| compound | space group | functional | remark | result |
|---|---|---|---|---|
| Zr2RuHg | P4/mmm | LDA | - | density of states within about 0.2 eV of the Fermi level 0.733 states/eV per atom; mean Fermi velocity 3.388 10⁵ m/s |
| RbBrCl2 | No. 166 | LDA | without LO-TO splitting | highest zone-center phonon frequency 280 cm⁻¹ |
| Sn2PbSi5 | P-42m | GFN1-xTB (tight binding) | without LO-TO splitting | highest zone-center phonon frequency 414 cm⁻¹ |
| Te3SeO8 | No. 5 | HSEsol | - | lowest optical phonon at the zone centre (negative if imaginary) 44.21 cm⁻¹ |
| KPH2 | No. 44 | PBEsol | - | volume 19.5 Å³ per atom |
| B4N2PAs | Pmm2 | PET-MAD-S 1.6 (machine-learned potential) | - | bulk modulus 222 GPa |
| strontium zinc aluminum silicide (SrZn2AlSi) | No. 44 | HSE06 | - | elastic Debye temperature 402.9 K |
| Zr3C2 | C2/m | HSE06 | doubtful: it includes the strain energy of another functional's geometry | formation energy -0.92 eV per atom |